harmonic transition-state theory on RPBE//rev-vdW-DF2 predicts that the reaction SiH(CH3)3* → SiH(CH3)2* + CH3* on Ir(111) precovered with 11.6 F per nm² (1.03 nm² cell) (remark: any barrier to entering the layer is left out; only an estimate, as no saddle converged; may be too fast, as any rise to the separated fragments isn't counted) has a log10 of the probability of reaction per impinging gas molecule at 300 °C, provided the layer does not block it of -9.4.